1. InAl5P6 in P3m1: revPBE+D3 calculated band gap 1.2 eV
2. Cu3Au-type Pt3Sn: PET-OMAD-S (machine-learned potential) (remark: without LO-TO splitting) highest zone-center phonon frequency 171 cm⁻¹
3. Na4Mn7CoO16 in P2/m: PBE+U lattice constant a 6.061 Å, lattice constant b 5.962 Å, lattice constant c 8.995 Å, β of the conventional cell 91.50 °
4. Ba2SrWO6 in R-3, +0.5% uniaxial deformation along [0001]: r2SCAN meta-GGA volume 16 Å³ per atom
5. AlGa3O6 in R3, -0.8% biaxial strain in the (10-10) plane: GFN1-xTB (tight binding) energy relative to the unstrained cell 0.833 meV/atom, mean in-plane stress, positive in tension -1.679 GPa
6. Ag5CoSn2 in Pmm2: DFT-LDA density 10.48 g/cm³, mean distance to the nearest neighbour 2.728 Å, lattice constant a 4.557 Å, lattice constant b 5.603 Å, lattice constant c 5.189 Å, mean distance from the Co site to its 12 nearest neighbours 2.847 Å
7. ordered Cd0.25Mg0.75F2 in C2/m: revPBE+D3(BJ) calculated smallest direct gap 5.175 eV
8. barium nickel fluoride in Cmc2_1: r2SCAN meta-GGA calculated gap between filled and empty bands at the mesh's k-points, which can be wider than the band gap (0 if under 0.1 eV) 3.24 eV
9. tungsten disulfide, atomically thin sheet, biaxial strain ε∥ = -1%: DFT (PBE) energy relative to the unstrained cell 3.271 meV/atom, mean in-plane stress, positive in tension -1.823 N/m
10. Ge2BiSc3Te8 in Pm: HSE06 hybrid DFT calculated smallest direct gap 0.723 eV
11. MoB in I41/amd: r2SCAN meta-GGA density of states within about 0.2 eV of the Fermi level 0.316 states/eV per atom
12. In2B2P3As in R3m: r2SCAN meta-GGA density 4.636 g/cm³, mean distance to the nearest neighbour 2.183 Å, lattice constant a 3.702 Å, lattice constant c 37.95 Å, mean distance from the B site to its 4 nearest neighbours 2.150 Å